First-principles data

formula & case & method & remark & result \\
\hline
α-cristobalite SiO2(101) with 4.9 Q³ silanols/nm² & O atom (in C8H24N4O3Ta; bonded to C, O and Ta) of the adsorbed product of the step O-Ta(NMe2)4* + O3 → O-Ta(NMe2)3(NMeCH2-OOOH)* (earlier: Ta(NMe2)5 binds at O-H and loses NMe2 as HNMe2), coverage 0.61 per nm² & r2SCAN ΔSCF on r2SCAN+rVV10 geometries & its lab check passed, but had no case like this; the product may have lower forms & ΔBE_initial(O 1s) vs. substrate peak 1.92 eV \\
H-terminated 4H-SiC(000-1) (one H per surface C) & O atom (in HO2; bonded to H and O) of reacted O2 (turned into HO2 (with H from the slab, on C)), coverage 1.02 per nm² & r2SCAN ΔSCF on r2SCAN+rVV10 geometries & not checked against measurements; other products may be lower & initial-state term of ΔEB(O 1s) relative to O attached to 2 H in H2O gas 0.62 eV \\
Al2O3 (amorphous, 7.2 surface OH per nm²) & O atom (in CH3O3S; bonded to S; accepting an H bond from O; one of 2 alike) of reacted MeSO3H (split into CH3O3S (on Al) and H (on O)), coverage 0.90 per nm² & r2SCAN ΔSCF on r2SCAN+rVV10 geometries & not checked against measurements; one small patch, and a learned potential made the glass; the surface is metastable, as it has a lower form; other products may be lower & initial-state part of the O 1s shift (relative to O bonded to S in gaseous MeSO3H) 0.03 eV \\
pristine Cu2O(111) & O atom (bonded to H and C; donating 2 H bonds to O) of intact adsorbed acetylacetone (enol), coverage 0.81 per nm² & r2SCAN ΔSCF on r2SCAN+rVV10 geometries & not checked against measurements; another termination may be more stable; the surface is metastable, as it has a lower form; includes a rearrangement of the slab & initial-state part of the O 1s shift (relative to O bonded to H and C in gaseous Hacac) 1.58 eV \\
Si2N2O on Si(001) & O atom (bonded to 2 Si at 1.65 to 1.66 Å with an angle of 131°; 0.7 Å from the defect's centre; 3.3 Å into the amorphous Si2N2O from the interface) at an N vacancy (charge 0; spin moment 1 μB; 2.7 Å into the amorphous Si2N2O from the interface) in a stack & PBEsol ΔSCF on HSE06 geometries & atoms' shifts narrowly missed their lab check; one small model of the interface; atoms move off their sites & initial-state contribution to the O 1s core-level shift relative to the mean line position inside defect-free amorphous Si2N2O 0.41 eV; ΔBE(O 1s), final-state component, w.r.t. avg. BE inside defect-free a-Si2N2O -0.38 eV \\
hydroxylated β-Ga2O3(010), with 5.8 terminal OH and 5.8 bridging OH per nm² & O atom (in C4H10GaO3; bonded to C and O) of the adsorbed product of the step O-GaEt2* + O3 → O-GaEt(CH2CH2-OOOH)* (earlier: GaEt3 binds at O-H and loses Et as C2H6), coverage 0.73 per nm² & r2SCAN ΔSCF on r2SCAN+rVV10 geometries & its lab check passed, but had no case like this; the product may have lower forms & ΔBE_initial(O 1s) vs. substrate peak 2.41 eV \\
amorphous Al2O3 film on amorphous InGaZn4O7 & O atom (bonded to 2 Zn at 1.89 to 1.93 Å and 1 In at 2.01 Å; 6.0 Å from the defect's centre; 6.3 Å into the amorphous InGaZn4O7 from the interface) at N on O's site with added H (charge +5; spin moment 1 μB; 6.7 Å into the amorphous InGaZn4O7 from the interface) in a stack & PBEsol ΔSCF on HSE06 geometries & atoms' shifts narrowly missed their lab check; one small model of the interface; includes a wider rearrangement of the stack; an unsure alignment; atoms move off their sites & initial-state contribution to the O 1s core-level shift relative to the mean line position inside defect-free amorphous InGaZn4O7 -0.01 eV; ΔBE(O 1s), final-state component, w.r.t. avg. BE inside defect-free a-InGaZn4O7 0.05 eV \\
bare h-La2O3(0001) & O atom (bonded to C, and to 2 La of the surface) of intact adsorbed acetic acid, coverage 0.83 per nm² & r2SCAN ΔSCF on r2SCAN+rVV10 geometries & its lab check passed, but had no case like this; the substrate's O line converged slowly; at best metastable, as a reacted form is lower & ΔBE_initial(O 1s) vs. substrate peak 0.58 eV \\
bare Ni(111) & O atom (in C5MoO5; bonded to C; one of 2 alike) of reacted Mo(CO)6 (split into C5MoO5 (on Ni) and CO (on Ni)), coverage 1.20 per nm² & r2SCAN ΔSCF on r2SCAN+rVV10 geometries & not checked against measurements; other products may be lower & initial-state part of the O 1s shift (relative to O bonded to C in gaseous hexacarbonylmolybdenum, after adding the adsorbate-free surface's work function) -0.25 eV \\
β-Si3N4(0001) with 6.0 Si-H and 6.0 NH per nm² & O atom (in HO2; bonded to H and O; donating an H bond to N) of reacted O2 (turned into HO2 (with H from the slab, on Si)), coverage 0.67 per nm² & r2SCAN ΔSCF on r2SCAN+rVV10 geometries & not checked against measurements; other products may be lower & initial-state term of ΔEB(O 1s) relative to O attached to 2 H in H2O gas 0.82 eV \\
4H-SiC(1-100)/SiO2 interface structure & O atom (bonded to 1 C at 1.18 Å; bonded to the added C; 2.0 Å into the amorphous SiO2 from the interface) at interstitial C (charge -1; spin moment 1 μB; 1.1 Å into the amorphous SiO2 from the interface) in a stack & PBEsol ΔSCF on HSE06 geometries & atoms' shifts narrowly missed their lab check; one small model of the interface; includes a wider rearrangement of the stack; atoms move off their sites & initial-state contribution to the O 1s core-level shift relative to the mean line position inside defect-free amorphous SiO2 0.40 eV; ΔBE(O 1s), final-state component, w.r.t. avg. BE inside defect-free a-SiO2 -1.19 eV \\
hydroxylated (111)-oriented MgO slab with 13.1 bridged OH groups per nm² & O atom (bonded to Mo; accepting an H bond from O; one of 2 alike) of intact adsorbed MoO2Cl2, coverage 1.09 per nm² & r2SCAN ΔSCF on r2SCAN+rVV10 geometries & its lab check passed, but had no case like this; a bond of the surface opens & ΔBE_initial(O 1s) vs. substrate peak 3.20 eV \\